DFT results

We ran DFT-r2SCAN on Sn$_3$SiGe$_2$N$_6$ (C2/m, monoclinic) and found that its mass per unit volume is 7.003 g/cm3, its average nearest-neighbor distance is 1.993 Å, its length of lattice vector a is 5.208 Å, its unit-cell parameter b is 9.024 Å, its cell parameter along the c axis is 6.429 Å and its lattice angle β of the conventional cell is 105.7 degrees. We ran WC on SnZn2SeTe2 (Cm) (remark: doubtful: the gap is so narrow that the bands may be crossed or inverted) and found that its computed smallest direct gap is 0.603 eV.